Simulation summary

monoclinic HfO₂(001) bearing 7.6 bridging OH per nm² (hydroxylated), reaction O-Zr(NMe2)3* + H2O → O-Zr(NMe2)2(OH)* + HNMe2 (co-reactant's ligand exchange; following O-H* + Zr(NMe2)4 → O-Zr(NMe2)3* + HNMe2; the grafted Zr is bonded to two O and one OH of the surface), periodic cell with a 1.06 nm² cross section
functional: transition-state theory on rev-vdW-DF2//r²SCAN+rVV10
remark: r2SCAN+rVV10 missed its lab check on barriers; a higher saddle may lie on the way; a lower path may exist; the barrier may be largely the molecule's release from another site
log10 of the rate constant of crossing the barrier in s⁻¹ (from the adsorbed state, 300 °C): 7.9
log10 of the rate constant of crossing the barrier in s⁻¹ (from the adsorbed state, 400 °C): 8.7

amorphous indium gallium zinc oxide with an atomic ratio of In:Ga:Zn = 4:1:1, O atom (neighbours In at 2.04 Å (which has 6 O), In at 2.07 Å (5 O), In at 2.18 Å (6 O)), no defects, quench #6, broadening = 1 eV, energy calibrated to expt. ZnO peak
functional: LAK with a full core hole on r²SCAN geometries
remark: such values missed their lab check; a learned potential made the glass
onset of the O K-edge absorption (where the cross-section reaches 0.25 Mb): 531.23 eV
centroid of the O K-edge absorption (over 528 to 548 eV): 537.77 eV
peak energy of the O K-edge absorption (1st of 2 peaks): 533.2 eV
peak energy of the O K-edge absorption (2nd of 2 peaks): 539.7 eV

cubic indium monophosphide (space group No. 216), Si_In-Va_In complex, charge -1, spin 1/2, about C1 symmetry, nucleus: In with 4 P at 2.54 to 2.57 Å, 2.55 Å from the atom with the most spin
functional: HSE
remark: the isotropic part lacks core polarization
principal ¹¹⁵In hyperfine value (smallest in size): -90.5 MHz
principal ¹¹⁵In hyperfine value (middle in size): -96.1 MHz
principal ¹¹⁵In hyperfine value (largest in size): -102 MHz

anatase titanium(IV) oxide, Y_Ti-Y_Ti complex, charge -1, spin 1/2, about C1 symmetry, nucleus: Y with 6 O at 2.09 to 2.37 Å, part of the defect, 2.37 Å from the atom with the most spin
functional: r²SCAN on HSE06 geometries
remark: the isotropic part lacks core polarization
isotropic ⁸⁹Y hyperfine coupling a: 4.42 MHz
axial ⁸⁹Y hyperfine coupling b (A∥ = a + 2b): -0.41 MHz

Si(100)-(2×1), with one OH and one H on each dimer, and every OH on the same side of the row, band of the C-C stretch of CH3 bonded to C (mixed with the N-C stretch of CH2 bonded to C and N; the lower in wavenumber of 2 such; one mode per cell) at the reacting site after the step O-H* + Hf(NEtMe)4 → O-Hf(NEtMe)3* + HNEtMe, 1.2 nm² cell
functional: r²SCAN+rVV10
remark: the product may have lower forms
mean length of the stretching bonds: 1.525 Å
Cartesian force constant between the bond's two atoms (along the bond): 17.5 eV/Å²
share of the named motion in the band: 31 %

zinc-blende GaP (space group F-43m), Ir on Ga's site, net spin 1 μB at charge +1 and 0 μB at charge 0
functional: HSE
remark: the spin is unsure; such values missed their lab check
emission width at 0 K (electron capture at charge +1): 0.11 eV
emission width at 0 K (hole capture at charge 0): 0.15 eV

β-Si₃N₄(0001) with 6.0 NH₂/nm² and 6.0 NH/nm², band of the twist of NH2 bonded to Hf and Si (mixed with the rock of NH2 bonded to Si; the higher in wavenumber of 2 such; one mode per cell) at the reacting site after the step N-H* + N-Hf(NH2)3* → (N)2Hf(NH2)2* + NH3 (earlier: HfCl4 binds at N-H and loses Cl as HCl, then NH3 replaces the grafted group's Cl with NH2, releasing HCl (three times)), lateral cell size 1.5 nm²
functional: GGA-PBEsol
remark: not checked against measurements; the product may have lower forms; rough, from few k-points
infrared intensity (per cell, summed over both in-plane directions): 47 km/mol

amorphous Al2O3 on amorphous In3GaZn2O8, added S atom (bonded to 2 O at 1.64 to 1.66 Å with an angle of 98°; 1.3 Å into the amorphous In3GaZn2O8 from the interface) at an O vacancy with added S (charge +4; 1.3 Å into the amorphous In3GaZn2O8 from the interface) in a stack
functional: r²SCAN ΔSCF on HSE06 geometries
remark: atoms' shifts narrowly missed their lab check; one small model of the interface; includes a wider rearrangement of the stack; atoms move off their sites; the passivant doesn't stay bonded at the defect
core-level S 2p3/2 binding energy (from the valence band maximum of amorphous In3GaZn2O8, calibrated to one measured line): 164.18 eV